Computed values

1. In-on-Al substitutional defect near the amorphous Al$_{2}$O$_{3}$/amorphous InGa$_{3}$Zn$_{2}$O$_{8}$ heterointerface, 0.0 Å into the amorphous InGa3Zn2O8 from interface 2, at a site bonded to 4 O: HISS (remark: one site in one model; a metastable level in HSE06; the same calculation in HSE06 missed its lab check) transition level above valence band of amorphous InGa3Zn2O8 (+1/0) 1.45 eV
2. interstitial O atom in the vicinity of the a-HfO$_{2}$/a-InGa$_{3}$Zn$_{2}$O$_{8}$ interface, 0.7 Å into the amorphous HfO2 from interface 1, bonded to 1 O at charge +2, bonded to 2 Hf + 2 Zn at charge -2: HISS (remark: one site in one model; includes a wider rearrangement of the stack; not converged with the cell's size; the same calculation in HSE06 missed its lab check) transition level above valence band of amorphous InGa3Zn2O8 (0/-2) 2.48 eV